| Formula | Functional | Remark | Result |
|---|---|---|---|
| an adatom of O on free-standing monolayer GaTe | HSE06 hybrid DFT | the same atoms are lower as another defect; such sites, shapes and spins missed their lab check | height of the O atom above the outermost atomic plane (q = 0) 0.21 Å; Bader charge of the O atom in charge state 0 -1.24 e |
| an adatom of O on free-standing monolayer WS2 (2H) under 2% biaxial compression | HSE06 hybrid DFT | such sites, shapes and spins missed their lab check | height of the O atom above the outermost atomic plane (q = -1) 1.48 Å; Bader charge of the O atom in charge state -1 -1.27 e |